First-principles data

compound, space group, case, theory, result
RhNiP, P4/nmm, "(100) surface, 8.7 Å film", MACE-MPA-0 (machine-learned potential), surface energy 1.62 J/m2
AgYCa2Se4, P2/m, "arsenic-on-selenium substitution (As_Se) (next to 2 Ag, 3 Ca and 1 Y), 1 in 16", HSE06, computed gap between filled and empty levels 0.000 eV